First-principles data

compound; space group; case; theory; result
monoclinic Lu5Ir2; C2/c; 193Ir Mössbauer spectroscopy; r2SCAN meta-GGA; "quadrupole splitting (Ir) 2.91 mm/s; field gradient Vzz (Ir) 17.8 ×10²¹ V/m²; field gradient's asymmetry (Ir) 0.59"
orthorhombic Zr4AgAuN2; Amm2; 197Au Mössbauer spectroscopy; r2SCAN meta-GGA; "quadrupole splitting (Au) 2.75 mm/s; field gradient Vzz (Au) 25.9 ×10²¹ V/m²; field gradient's asymmetry (Au) 0.09"
rhombohedral Y2CrIr3; R-3m; 193Ir Mössbauer spectroscopy; r2SCAN meta-GGA; "quadrupole splitting (Ir) -3.91 mm/s; field gradient Vzz (Ir) -22.4 ×10²¹ V/m²; field gradient's asymmetry (Ir) 0.92"
CaYAuTe3; P21/m; 197Au Mössbauer spectrum; r2SCAN+rVV10; "quadrupole splitting (Au) 1.23 mm/s; field gradient Vzz (Au) 11.1 ×10²¹ V/m²; field gradient's asymmetry (Au) 0.54"
orthorhombic Mg3AuZn; Imma; 197Au Mössbauer spectroscopy; r2SCAN meta-GGA; "quadrupole splitting (Au) -0.99 mm/s; field gradient Vzz (Au) -9.00 ×10²¹ V/m²; field gradient's asymmetry (Au) 0.47"
monoclinic Pd3Au2Sn2; C2/m; 197Au Mössbauer spectroscopy; r2SCAN meta-GGA; "quadrupole splitting (Au) -0.91 mm/s; field gradient Vzz (Au) -8.50 ×10²¹ V/m²; field gradient's asymmetry (Au) 0.18"
monoclinic La4Ir2Ag5; P2/m; 193Ir Mössbauer spectroscopy; r2SCAN meta-GGA; "quadrupole splitting (Ir) 4.88 mm/s; field gradient Vzz (Ir) 30.4 ×10²¹ V/m²; field gradient's asymmetry (Ir) 0.50"
monoclinic Ba6AuAs2P; P21/c; 197Au Mössbauer spectroscopy; r2SCAN+rVV10; "quadrupole splitting (Au) -6.33 mm/s; field gradient Vzz (Au) -59.6 ×10²¹ V/m²; field gradient's asymmetry (Au) 0.08"
cubic HfFeIrSn; F-43m; 193Ir Mössbauer spectroscopy; r2SCAN meta-GGA; "quadrupole splitting (Ir) -0.13 mm/s; field gradient Vzz (Ir) -0.86 ×10²¹ V/m²; field gradient's asymmetry (Ir) 0.00"
LiGd4AuO8; Cmmm; 197Au Mössbauer spectrum; r2SCAN meta-GGA; "quadrupole splitting (Au) 2.89 mm/s; field gradient Vzz (Au) 27.2 ×10²¹ V/m²; field gradient's asymmetry (Au) 0.00"
tetragonal Ca2Pd4AuGa3; P-4m2; 197Au Mössbauer spectroscopy; r2SCAN meta-GGA; "quadrupole splitting (Au) -0.31 mm/s; field gradient Vzz (Au) -2.88 ×10²¹ V/m²; field gradient's asymmetry (Au) 0.00"
orthorhombic Pt8Au; Immm; 197Au Mössbauer spectroscopy; r2SCAN meta-GGA; "quadrupole splitting (Au) 0.17 mm/s; field gradient Vzz (Au) 1.55 ×10²¹ V/m²; field gradient's asymmetry (Au) 0.39"
Cs8Au3HBr4; R-3m; 197Au Mössbauer spectrum; r2SCAN+rVV10; "quadrupole splitting (Au) -0.10 mm/s; field gradient Vzz (Au) -0.83 ×10²¹ V/m²; field gradient's asymmetry (Au) 0.88"
TaRu2Au; P4/mmm; 197Au Mössbauer spectrum; r2SCAN meta-GGA; "quadrupole splitting (Au) -0.06 mm/s; field gradient Vzz (Au) -0.58 ×10²¹ V/m²; field gradient's asymmetry (Au) 0.00"
Cu2AuIn4; R-3m; 197Au Mössbauer spectrum; r2SCAN meta-GGA; "quadrupole splitting (Au) -2.49 mm/s; field gradient Vzz (Au) -23.5 ×10²¹ V/m²; field gradient's asymmetry (Au) 0.01"
Pd3PtAu; P21/c; 197Au Mössbauer spectrum; r2SCAN meta-GGA; "quadrupole splitting (Au) -0.12 mm/s; field gradient Vzz (Au) -1.10 ×10²¹ V/m²; field gradient's asymmetry (Au) 0.60"
La3Ir2Ga3; Cmcm; 193Ir Mössbauer spectrum; r2SCAN meta-GGA; "quadrupole splitting (Ir) 3.16 mm/s; field gradient Vzz (Ir) 18.1 ×10²¹ V/m²; field gradient's asymmetry (Ir) 0.93"
orthorhombic Y3RuIr2In2Sn; Amm2; 193Ir Mössbauer spectroscopy; r2SCAN meta-GGA; "quadrupole splitting (Ir) 4.69 mm/s; field gradient Vzz (Ir) 30.0 ×10²¹ V/m²; field gradient's asymmetry (Ir) 0.28"
monoclinic Cs2IrF7; C2/c; 193Ir Mössbauer spectroscopy; r2SCAN meta-GGA; "quadrupole splitting (Ir) -10.93 mm/s; field gradient Vzz (Ir) -70.7 ×10²¹ V/m²; field gradient's asymmetry (Ir) 0.10"
orthorhombic SrLaAuSe3; Cmcm; 197Au Mössbauer spectroscopy; r2SCAN+rVV10; "quadrupole splitting (Au) 1.19 mm/s; field gradient Vzz (Au) 9.75 ×10²¹ V/m²; field gradient's asymmetry (Au) 0.97"
rhombohedral Y8IrGe3Te4; R-3m; 193Ir Mössbauer spectroscopy; r2SCAN+rVV10; "quadrupole splitting (Ir) -0.37 mm/s; field gradient Vzz (Ir) -2.39 ×10²¹ V/m²; field gradient's asymmetry (Ir) 0.00"
monoclinic Ba8IrAu2; C2/m; 197Au Mössbauer spectroscopy; r2SCAN meta-GGA; "quadrupole splitting (Au) 0.32 mm/s; field gradient Vzz (Au) 2.96 ×10²¹ V/m²; field gradient's asymmetry (Au) 0.27"
tetragonal ScIrSi3; I4mm; 193Ir Mössbauer spectroscopy; r2SCAN meta-GGA; "quadrupole splitting (Ir) -1.35 mm/s; field gradient Vzz (Ir) -8.73 ×10²¹ V/m²; field gradient's asymmetry (Ir) 0.00"
cubic NiPdAuZn; F-43m; 197Au Mössbauer spectroscopy; r2SCAN meta-GGA; "quadrupole splitting (Au) 0.00 mm/s; field gradient Vzz (Au) 0.021 ×10²¹ V/m²; field gradient's asymmetry (Au) 0.00"
monoclinic AuSbSe3; C2/m; 197Au Mössbauer spectroscopy; r2SCAN+rVV10; "quadrupole splitting (Au) 1.63 mm/s; field gradient Vzz (Au) 15.1 ×10²¹ V/m²; field gradient's asymmetry (Au) 0.33"
tetragonal ScIr4Ga3; P4/mmm; 193Ir Mössbauer spectroscopy; r2SCAN meta-GGA; "quadrupole splitting (Ir) 1.55 mm/s; field gradient Vzz (Ir) 9.91 ×10²¹ V/m²; field gradient's asymmetry (Ir) 0.29"
rhombohedral Sc4Ir2Zn; R-3m; 193Ir Mössbauer spectroscopy; r2SCAN meta-GGA; "quadrupole splitting (Ir) 0.86 mm/s; field gradient Vzz (Ir) 5.59 ×10²¹ V/m²; field gradient's asymmetry (Ir) 0.00"
cubic Ir3Si7; Im-3m; 193Ir Mössbauer spectroscopy; r2SCAN meta-GGA; "quadrupole splitting (Ir) -0.16 mm/s; field gradient Vzz (Ir) -1.03 ×10²¹ V/m²; field gradient's asymmetry (Ir) 0.00"
orthorhombic V2Pd5Au; Pbam; 197Au Mössbauer spectroscopy; r2SCAN meta-GGA; "quadrupole splitting (Au) -1.24 mm/s; field gradient Vzz (Au) -11.7 ×10²¹ V/m²; field gradient's asymmetry (Au) 0.01"
hexagonal Sc3AuAl3Sn2; P-62m; 197Au Mössbauer spectroscopy; r2SCAN meta-GGA; "quadrupole splitting (Au) -0.91 mm/s; field gradient Vzz (Au) -8.54 ×10²¹ V/m²; field gradient's asymmetry (Au) 0.00"
tetragonal Hf2CoIr; P4/mmm; 193Ir Mössbauer spectroscopy; r2SCAN meta-GGA; "quadrupole splitting (Ir) -2.90 mm/s; field gradient Vzz (Ir) -18.8 ×10²¹ V/m²; field gradient's asymmetry (Ir) 0.00"
hexagonal V4AuC2As; P-6m2; 197Au Mössbauer spectroscopy; r2SCAN meta-GGA; "quadrupole splitting (Au) -2.26 mm/s; field gradient Vzz (Au) -21.3 ×10²¹ V/m²; field gradient's asymmetry (Au) 0.00"